Simulation summary

[HSE06] ordered Mo0.25W0.75O3 [No. 8] (remark: doubtful: it includes the strain energy of another functional's geometry): energy relative to the composition-weighted average of MoO3 and WO3 in their P21/m forms = 0.877 meV atom⁻¹
[rev-vdW-DF2] ordered Mo0.75W0.25O3 [No. 8]: energy relative to the composition-weighted average of MoO3 and WO3 in their P21/m forms = 1.708 meV atom⁻¹